Simulation summary

When a surface Si atom (bonded to 3 O, and to N of the adsorbate; 1.5 Å below the adsorbate-free surface's top heavy atom) beside reacted Zr(NEtMe)4 (split into C9H24N3Zr (on O and Si) and C3H8N (on Si)) on dehydrated amorphous SiO$_2$ with strained, exposed Si sites and 1.4 free OH/nm² (surface coverage 0.69 nm⁻²) is calculated with r²SCAN ΔSCF on r²SCAN+rVV10 geometries (remark: its lab check passed, but had no case like this; one small patch, and a learned potential made the glass; the surface is metastable, as it has a lower form; other products may be lower), the binding energy E$_b$ of the silicon 2p3/2 level with respect to the vacuum level of the surface without adsorbates (calibrated to one measured line) is 108.78 eV, the Si 2p3/2 binding energy shift relative to the substrate peak is -0.03 eV, the Si 2p3/2 initial-state shift vs. the substrate line is 0.36 eV and the final-state (screening) contribution to the Si 2p3/2 binding energy shift from the substrate line is -0.39 eV.

We ran HSE06 ΔSCF on r²SCAN+rVV10 geometries on a surface Si atom (bonded to 3 Si, and to Mo of the adsorbate; 0.3 Å below the adsorbate-free surface's top heavy atom) beside reacted MoOCl4 (split into Cl2MoO (on Si) and 2 × Cl (on Si)) on bare Si(100), with buckled dimers (p(2×2)) (coverage 0.85 per nm²) (remark: its lab check passed, but had no case like this; other products may be lower) and found that its binding energy E$_b$ of the silicon 2p3/2 level with respect to the vacuum level of the surface without adsorbates (calibrated to one measured line) is 104.50 eV and its Si 2p3/2 binding energy shift relative to the substrate peak is 0.21 eV.

When a surface Si atom (bonded to 3 Co and Si, and to Cl and Mo of the adsorbate; 0.1 Å above the adsorbate-free surface's top heavy atom) beside reacted MoCl5 (split into Cl3Mo (on Co and Si), Cl (on Co and Si) and Cl (on Si)) on clean CoSi$_2$(111) surface with Si–Co–Si trilayer termination (surface coverage 0.91 nm⁻²) is calculated with PBEsol ΔSCF on r²SCAN+rVV10 geometries (remark: its lab check passed, but had no case like this; other products may be lower), the Si 2p3/2 BE (vs. E$_F$, one-point calibration to experiment) is 99.88 eV and the Si 2p3/2 binding energy shift relative to the substrate peak is 0.31 eV.

When a surface Si atom (bonded to 4 Ni and Si, and to C of the adsorbate; 0.1 Å above the adsorbate-free surface's top heavy atom) beside reacted acetic acid (split into C2H3O (on Ni and Si) and OH (on Si)) on bare NiSi(010), in the setting Pnma, whose b is the shortest axis (coverage 0.89 per nm²) is calculated with RPBE ΔSCF on r²SCAN+rVV10 geometries (remark: its lab check passed, but had no case like this; the thin slab distorts; the surface is metastable, as it has a lower form; other products may be lower), the Si 2p3/2 BE (vs. E$_F$, one-point calibration to experiment) is 99.07 eV and the Si 2p3/2 binding energy shift relative to the substrate peak is -0.60 eV.